r2SCAN ΔSCF predicts that sulfur at the oxygen position next to silver at the zinc position (SO–AgZn) in O1 Zn1 (charge -1, atom: Zn with 3 O at 1.97 to 1.98 Å and 1 S at 2.22 Å, 2.2 Å from the defect) (remark: such values missed their lab check, which had only other elements) has a ΔEB(Zn 2p) relative to the perfect crystal of -0.28 eV, an initial-state component of the zinc 2p XPS chemical shift, referenced to the defect-free host of 0.08 eV and a final-state contribution to the Zn 2p core-level shift relative to the perfect crystal of -0.36 eV.
r2SCAN gives Ti_i in amorphous Ta₇₅Si₂₅ (relaxation started from the biggest holes in the network, averaged over sites) (remark: a learned potential made the glass) an atoms-in-molecules (AIM) charge on Ti at the saddle of the easiest diffusion jump of 0.87 e, a volume assigned to titanium by Bader partitioning at the transition state of the lowest-activation-energy hop of 11.0 Å^3, a m_Ti at the transition state (TS) of the lowest-barrier hop of 0.0 Bohr magnetons and a nearest-neighbor distance of Ti at the saddle point of the lowest-barrier hop of 2.45 Å.
PBEsol on rescaled r2SCAN geometries gives interstitial nitrogen (Nᵢ) diffusion in Si2 Ti1 (Fddd) (a < b < c axis setting) (remark: not checked against measurements) a migration energy Em within the (001) plane excluding ZPE of 0.89 eV and a diffusion barrier in the (001) plane with r2SCAN zero-point correction of 0.85 eV.
ωB97M-V//r2SCAN+rVV10 gives the reaction NH2* + FC6H4NH2 → C6H5FN* + NH3 on amorphous Si3N4 with 4.3 NH2 and 4.3 NH per nm² (1.16 nm² cell) (remark: not checked against measurements; its edge-sharing tetrahedra may be unusually reactive; one patch of a glass that a learned potential made; the slab has a lower form) a ΔEr for forming the adsorbed products from the non-interacting reactants of -0.82 eV, a ΔEr for non-interacting reactants going to non-interacting products of -0.32 eV and a byproduct desorption energy, E_des of 0.51 eV.
r2SCAN-D4//ωB97X-D3(BJ) predicts that the gas-phase dissociative ionization e⁻ + SiF3(Me-amd) → SiF2(Me-amd)⁺ + F + 2 e⁻ (Me-amd: N,N'-dimethylacetamidinato) (remark: not checked against measurements) has a reaction threshold energy from thermochemistry at 0 K of 11.71 eV.
r2SCAN predicts that the Al-enriched APB on (1 0 0) with fault vector 1/2[1 1̄ 1] in CsCl-type IrAl has an excess volume per area (against the perfect crystal with as many atoms) of -0.03 Å, a nearest-neighbor Al-Al distance (shortest) of 2.68 Å, a minimum Al-Ir distance of 2.51 Å and a nearest-neighbor Ir-Ir distance (shortest) of 2.99 Å.
detailed balance with unit sticking on optB88-vdW//rev-vdW-DF2 gives adsorbed C₆H₆ on Rh(111) (remark: the same calculation in rev-vdW-DF2 missed its lab check on binding energies; some starts fell apart, so it may be short-lived) a desorption rate constant at 200 °C, log10(k/s⁻¹) of -5.9, a desorption rate constant at 300 °C, log10(k/s⁻¹) of -1.8 and a desorption rate constant at 400 °C, log10(k/s⁻¹) of 1.0.
rev-vdW-DF2 gives H2 adsorbed on Ru(10-11) (remark: this method missed its lab check on binding energies; some starts fell apart, so it may be short-lived) a ΔG_ads (harmonic approximation, 200 °C, 10 Pa) of 0.40 eV, a ΔG_ads (harmonic approximation, 300 °C, 10 Pa) of 0.59 eV and a ΔG_ads (harmonic approximation, 400 °C, 10 Pa) of 0.78 eV.